We ran r²SCAN on the Nb4Co4Si7(3 0 1) surface (#139) (no spin) and found that its work function is 4.65 eV. We ran r²SCAN on the C40 HfSn2(0001) surface and found that its work function is 4.01 eV.